Calculated properties

Ce₄MgN₅ (I4/mmm) was studied in DFT (r2SCAN) (remark: the magnetic order is undecided), where its maximum local magnetic moment equals 0.53 Bohr magnetons, its net magnetization equals 0.00 T, its magnitude of the spin polarisation P at the Fermi energy equals 0.00 % and its energy advantage of parallel spin alignment over the best alternative arrangement equals -3 meV per magnetic atom.

A (112)-oriented surface of TaMnPd₆ (P4/mmm) was studied in DFT (r2SCAN), where its WF equals 4.76 eV.

A (041)-oriented surface of RbErZnSe₃ (Cmcm) was studied in DFT (r2SCAN), where its surface energy γ equals 0.41 J/m2.

Within HSE06+D3, AgCuZnGeTe₄ (I4̄) is found to have a theoretical bandgap energy of 0.49 eV.

Ti₂Ni (Fd3̄m) was studied in DFT (r2SCAN) (remark: the magnetic order is undecided), where its maximum local magnetic moment equals 0.10 Bohr magnetons, its net magnetization equals 0.07 T, its magnitude of the spin polarisation P at the Fermi energy equals 15 % and its energy advantage of parallel spin alignment over the best alternative arrangement equals 1 meV per magnetic atom.

Within DFT (r2SCAN), MgCu2Ga3 (P4/mmm) is found to have a volume per atom of 16.1 Å^3/atom.

Within r2SCAN+rVV10, BeCdSn₂As₄ (I4̄2m) is found to have a magnetization M of 0.00 μB/atom.

Sc₃RhZn₂ (Cmmm) was studied in DFT (r2SCAN), where its bulk modulus B equals 99 GPa.

A (111)-oriented surface of NaErTi₂O₆ (Pmc2₁) was studied in r2SCAN+rVV10, where its surface energy γ equals 1.50 J/m2.

Within r2SCAN+DMFT at 600 K with a fixed double counting, paramagnetic, from the conductivity under 0.5 eV, FeCo₆ (C2/m) is found to have a plasma energy ħω_p from σ1(ω) below 0.5 eV in dynamical mean-field theory of 5.83 eV.

ZnAlON (Pmc2₁) was studied in r2SCANh, where its theoretical bandgap energy equals 3.30 eV.

Ni₁₅Ti₄O₂₄ (P3̄m1) was studied in harmonic phonons (r2SCAN+U, with PBEsol+U's Born charges), where its lowest ω_opt(Γ) (r2SCAN+U, < 0 if imaginary) equals 81 cm-1, its average vibrational frequency from r2SCAN with a Hubbard U correction equals 366 cm-1, its zero-point energy (r2SCAN+U) equals 68.1 meV per atom, its highest lattice vibrational frequency from r2SCAN with a Hubbard U correction equals 793 cm-1 and its r2SCAN+U lattice heat capacity per unit volume at 298 K in the harmonic approximation equals 3.13 MJ/(m³·K).

Within Boltzmann equation in r2SCAN, CuGa5Te8 (P-42m) is found to have a fractional contribution of intermode tunnelling to κph at T = 300 K from the phonon Boltzmann equation in r2SCAN of 1.84 %, a ratio of maximum to minimum directional lattice thermal conductivity at 300 K from the Boltzmann transport equation with the r2SCAN functional of 1.25, a r2SCAN BTE phonon thermal conductivity κph in the direction of poorest heat conduction at 300 K of 4.03 W/(m·K), an average frequency-normalised phonon linewidth at 300 K (Boltzmann transport, r2SCAN) of 1.30 % and a Tr(κL)/3 (r2SCAN, T = 300 K) of 4.71 W/(m·K).

Within r2SCAN with independent particles and HSE06's gap, at long wavelengths, Hg3BeS4 (I-42m) is found to have a Δn(ω→0) in the IPA of 0.039 and an independent-particle refractive index in the long-wavelength limit of 2.68.

Within DFT (r2SCAN), TiPt₂Cu (I4/mmm) is found to have a ρ of 14.63 g/cm3, an energy above the lowest-energy combination of other phases of -80 meV per atom, an E_coh of 5.81 eV per atom and a Fermi-level density of states of 0.43 per eV per atom.

Within DFT (r2SCAN), CuAs₂O₆ (C2/m) is found to have a volume per atom of 9.9 Å^3/atom.